Computed values

| compound | symmetry | system | theory | volume [Å³/atom] |
|---|---|---|---|---|
| AlFBrI | R3m, no. 160 | - | rVV10 | 22.2 |
| SnGeSi | P-3m1 | +1.5% biaxial strain in the (0001) plane | GFN1-xTB (tight binding) | 26.5 |